Calculated properties

| formula | symmetry | method | cell volume per atom [Å³/atom] |
|---|---|---|---|
| Th13O14Te12 | P-3m1 | r²SCAN+rVV10 | 24.7 |